DFT results

We ran optB88-vdW//rev-vdW-DF2 on the reaction SiH* → H* + Si* on Mo(110) precovered with 10.7 O per nm² (1.12 nm² cell) (remark: the same calculation in rev-vdW-DF2 missed its lab check on clean surfaces' barriers; the layer rearranges into a lower form than its reference; the layer has a lower arrangement that the search missed; the barrier may be far too high, as the path may not begin at the reactant's lowest pose; the layer rearranges into a higher form than its reference, and a lower one may exist; the saddle is mainly another motion than the bond's breaking) and found that its activation barrier for the back reaction starting from separately adsorbed products is 0.44 eV.